Calculated properties

With hybrid DFT (HSE06), we obtain for the (11-20) surface of CuCoS2 [R-3m] (14.9 Å film) a computed E_g (direct) of 1.496 eV.
With DFT-PBEsol, we obtain for a (010) slab of CaAg3Ga3 [P21/m] (4.4 Å film) a computed E_gap of 0.00 eV.